Formula  Case  Method  Remark  Result
bare (100) face of TiN  surface Ti atom (bonded to 5 N, and to O of the adsorbate; 0.1 Å below the adsorbate-free surface's top heavy atom) beside intact adsorbed EtOH, coverage 0.86 per nm²  RPBE ΔSCF on r2SCAN+rVV10 geometries  its lab check passed, but had no case like this; its calibration, in a metal, may not carry over  Fermi-referenced Ti 2p3/2 XPS binding energy calibrated to a single measured peak 454.88 eV
amorphous HfO2 between TiN(001) electrodes with 5.2 more O per nm²  Ti atom (bonded to 5 N at 1.94 to 2.12 Å; 4.1 Å from the defect's centre; 0.3 Å into the electrode from the electrode's outer plane) at H on O's site (2.6 Å into the amorphous HfO2 from the electrode's outer plane) in a stack  PBEsol ΔSCF on r2SCAN geometries  atoms' shifts narrowly missed their lab check; one small model of the interface; the stack has a lower, rebuilt form; atoms move off their sites  XPS binding energy of Ti 2p3/2 with respect to the Fermi level, calibrated to a single experimental line 455.70 eV; Ti 2p XPS chemical shift from the mean line of the electrode interior in the defect-free stack 0.19 eV; Ti 2p binding energy shift due to initial-state effects, relative to the line averaged over the electrode interior before the defect is introduced 0.18 eV; total minus initial-state Ti 2p core-level shift, both measured from the mean line inside the electrode in the defect-free model 0.01 eV
amorphous HfO2/amorphous SiO2 stack sandwiched between TiN(001) electrodes with 1.7 additional oxygen atoms/nm²  Ti atom (bonded to 5 N at 1.91 to 2.21 Å; 2.0 Å from the defect's centre; in the electrode's outer plane against the amorphous HfO2) at an O vacancy (2.1 Å into the amorphous HfO2 from the electrode's outer plane) in a stack  LAK ΔSCF on r2SCAN geometries  atoms' shifts narrowly missed their lab check; one small model of the interface; includes a wider rearrangement of the stack; atoms move off their sites  XPS binding energy of Ti 2p3/2 with respect to the Fermi level, calibrated to a single experimental line 455.35 eV; Ti 2p XPS chemical shift from the mean line of the electrode interior in the defect-free stack 0.35 eV
monoclinic ZrO2(010) between TiN(001) electrodes with 5.5 more O per nm²  Ti atom (bonded to 1 O at 1.97 Å and 5 N at 2.08 to 2.18 Å; 4.2 Å from the defect's centre; in the electrode's outer plane) at H on O's site (2.0 Å into the monoclinic ZrO2(010) from the electrode's outer plane) in a stack  LAK ΔSCF on r2SCAN geometries  atoms' shifts narrowly missed their lab check; one small model of the interface; includes a wider rearrangement of the stack; atoms move off their sites  XPS binding energy of Ti 2p3/2 with respect to the Fermi level, calibrated to a single experimental line 455.76 eV; Ti 2p XPS chemical shift from the mean line of the electrode interior in the defect-free stack 0.84 eV
clean C54-TiSi2(001) slab  surface Ti atom (bonded to 2 H and 8 Si, and to B of the adsorbate; level with the adsorbate-free surface's top heavy atom) beside intact adsorbed B2H6, coverage 0.64 per nm²  RPBE ΔSCF on r2SCAN+rVV10 geometries  its lab check passed, but had no case like this; the thin slab distorts; the surface is metastable, as it has a lower form; its calibration, in a metal, may not carry over; at best metastable, as a reacted form is lower  Fermi-referenced Ti 2p3/2 XPS binding energy calibrated to a single measured peak 453.83 eV
amorphous SiO2 capacitor with TiN(001) electrodes and 1.7 excess O atoms per nm²  Ti atom (bonded to 5 N at 2.06 to 2.17 Å and 1 H at 2.09 Å; bonded to the added H; in the electrode's outer plane) at interstitial H (2.0 Å into the amorphous SiO2 from the electrode's outer plane) in a stack  PBEsol ΔSCF on r2SCAN geometries  atoms' shifts narrowly missed their lab check; one small model of the interface  XPS binding energy of Ti 2p3/2 with respect to the Fermi level, calibrated to a single experimental line 455.81 eV; Ti 2p XPS chemical shift from the mean line of the electrode interior in the defect-free stack 0.26 eV; Ti 2p binding energy shift due to initial-state effects, relative to the line averaged over the electrode interior before the defect is introduced 0.39 eV; total minus initial-state Ti 2p core-level shift, both measured from the mean line inside the electrode in the defect-free model -0.13 eV
bare (100) face of TiC  -  r2SCAN ΔSCF on r2SCAN+rVV10 geometries  its lab check passed, but had no case like this; its calibration, in a metal, may not carry over  EB(Ti 2p3/2) in the bulk (interior line, EF = 0, calibrated to one experimental peak) 454.34 eV
bare Ru(0001) surface  Ti atom (bonded to 4 N, and to Ru of the surface) of intact adsorbed Ti(NMe2)4, coverage 0.99 per nm²  r2SCAN ΔSCF on r2SCAN+rVV10 geometries  its lab check passed, but had no case like this; its calibration, in a metal, may not carry over; less sure for a transition metal in a compound  Fermi-referenced Ti 2p3/2 XPS binding energy calibrated to a single measured peak 455.01 eV
amorphous Al2O3 capacitor with TiN(001) electrodes and 5.2 excess O atoms per nm²  mean line of the regular Ti atoms inside the electrode in a stack  PBEsol ΔSCF on r2SCAN geometries  one small model of the interface; the stack has a lower, rebuilt form  XPS binding energy of Ti 2p3/2 with respect to the Fermi level, calibrated to a single experimental line 455.49 eV
gaseous tetraisopropoxotitanium (Ti(OiPr)4)  Ti atom (bonded to 4 O), isolated molecule  HSE06 ΔSCF on r2SCAN+rVV10 geometries  its calibration, in a metal, may not carry over; less sure for a transition metal in a compound  Ti 2p3/2 CEBE (vs. vacuum, calibrated to one measured line) 462.47 eV
InGaZnO4 (amorphous, 6.9 surface OH per nm²)  Ti atom (in Cl3Ti; bonded to 3 Cl, and to 2 O of the surface) of the adsorbed product of the step O-H* + TiCl4 → O-TiCl3* + HCl, coverage 0.86 per nm²  HSE06 ΔSCF on r2SCAN+rVV10 geometries  its lab check passed, but had no case like this; one small patch, and a learned potential made the glass; the surface is metastable, as it has a lower form; its calibration, in a metal, may not carry over; the product may have lower forms; less sure, as electrons probably drifted into a level that the hole pulls down; less sure for a transition metal in a compound  Ti 2p3/2 BE (vs. E_vac of the adsorbate-free surface, one-point calibration to experiment) 462.87 eV
fluorinated (110) surface of rutile TiO2 with 5.2 terminal and 5.2 bridging F atoms per nm²  surface Ti atom (bonded to 4 O and 2 F; 1.9 Å below the surface's top heavy atom; one of 6 alike)  r2SCAN ΔSCF on r2SCAN+rVV10 geometries  its lab check passed, but had no case like this; one of several forms of this termination; the surface is metastable, as it has a lower form; its calibration, in a metal, may not carry over; less sure, as electrons probably drifted into a level that the hole pulls down; functionals disagree widely; less sure for a transition metal in a compound  Ti 2p3/2 CEBE (vs. vacuum, calibrated to one measured line) 465.72 eV